Task: estimate the r2SCAN on r2SCAN+rVV10 geometries result for a surface Ru atom (bonded to 9 Ru, and to O of the adsorbate; 0.1 Å above the adsorbate-free surface's top heavy atom; one of 5 alike) beside reacted O3 (split into 3 × O (on Ru)) on bare Ru(0001) (coverage 0.99 per nm²) (remark: other products may be lower).
Answer: ground-state partial charge on Ru from Bader analysis 0.23 e, Ru Bader charge (core-hole state, incl. hole charge) -0.07 e and peak-to-peak variation of the initial-state ruthenium 3d5/2 shift among like atoms 0.14 eV

Task: estimate the r2SCAN on r2SCAN+rVV10 geometries result for a surface Ru atom (bonded to H, 6 Al and 4 Ru; level with the adsorbate-free surface's top heavy atom; one of 2 alike) beside reacted SiH4 (split into SiH2 (on Ru) and 2 × H (on Ru)) on bare RuAl(110) surface (surface concentration Γ = 1.00 nm⁻²) (remark: other products may be lower).
Answer: ground-state partial charge on Ru from Bader analysis -1.64 e and Ru Bader charge (core-hole state, incl. hole charge) -1.50 e